Calculated properties

Within rev-vdW-DF2, a (100) slab of LiSbTe₂ in P4̄2₁m, no. 113 (14.6-Å-thick slab) is found to have an IP of 5.1 eV.
A 2D sheet of Zn₃SiGe₂Cl₁₈ was studied in HSE06@PBE, where its IP equals 8.7 eV.
Within GGA-PBE, a Bi-for-Cd substitution (Bi_Cd) (site 3 of 3) in ordered Cd₀.₆Hg₀.₄Te in Cm, no. 8 (1 out of 9) (remark: doubtful) is found to have a lattice parameter a of 8.220 angstrom and a lattice parameter b of 4.744 angstrom.
Within GGA-PBEsol, SnSi₂Ge₃ in I4̄m2, no. 119 is found to have an enthalpy of formation of 0.1 eV per atom.
A Zr-for-Ta substitution (Zr_Ta) in ordered Ta₀.₅Nb₀.₅P in Imm2, no. 44 (1 out of 9) was studied in r²SCAN, where its lattice parameter a equals 3.330 angstrom, its lattice parameter b equals 3.346 angstrom, its unit-cell edge length c equals 11.48 angstrom, its average of the 6 shortest interatomic distances from the doping site equals 2.590 angstrom and its volume change per atom equals 0.853 %.
Within PET-OMAD-S (machine-learned potential), a neutral Si-on-C antisite (Si_C) in Si₂CGe in R3m, no. 160 (supercell size: 28 atoms, reference: pure elements) is found to have an E_form of -0.5 eV.
A neutral Zn vacancy (V_Zn) in wurtzite zinc selenide in P6₃mc, no. 186 (+2% biaxial (0001) strain, 36-atom supercell, Se-rich conditions) was studied in PET-OMat-S (machine-learned potential), where its E_form equals 1.6 eV.
Within GGA-PBEsol, a (110) slab of AuSn₃ in P4/mmm, no. 123 (6.3-Å-thick slab) is found to have an average nearest-neighbor distance of 2.751 angstrom, a slab thickness between the outermost nuclei of 4.082 angstrom and a closest atom–atom distance of 2.659 angstrom.